formula & space group & system & method & remark & result & lab value \\
\hline
Sr2Y2AgAuSe2Te4 & Amm2 & - & PBEsol & - & wavenumber of the lowest-lying optical phonon at the Brillouin zone centre (negative if imaginary) 22.24 cm^-1 & - \\
In3Al2NSb4 & R3m & - & PET-OMat-S (machine-learned potential) & - & stiffness matrix element C44 14.20 GPa; νH 0.372; isotropic aggregate VP 3.445 km s⁻¹; vt (polycrystal) 1.556 km s⁻¹; Debye temperature ΘD from the average sound velocity 168.9 K & - \\
TaRh & P21/m & - & optB88-vdW & - & mean density of states in a window of roughly ±0.4 eV centred on EF 0.748 states/eV per atom & - \\
ordered CdIn0.5Al1.5O4 & R-3m, #166 & keeping the Zn2InAl3O8 lattice & B3PW91 & - & theoretical energy band gap 4.40 eV & - \\
Nb2S & P4/nmm, #129 & +3% uniaxial deformation along [110] & r²SCAN+rVV10 & - & mean density of states in a window of roughly ±0.2 eV centred on EF 0.620 states/eV per atom; energy relative to the unstrained structure 12.42 meV/atom; uniaxial stress (tension positive) 7.591 GPa & - \\
calcium disulfide & C2/c, #15 & - & mBEEF & doubtful & electron effective mass 0.38 m₀ & - \\
CoPtO2 delafossite & - & - & r2SCAN & without LO-TO splitting & highest phonon wavenumber at q = 0 (without LO–TO splitting) 732 cm^-1 & highest zone-centre phonon = 728 cm⁻¹ (delafossite, A1g, highest of Raman-active modes only, Raman scattering) \\
Fr2S3 & Cmc21 & - & PET-MAD-S 1.6+D3(BJ) (machine-learned potential) & - & ΔHf -1.01 eV/atom & - \\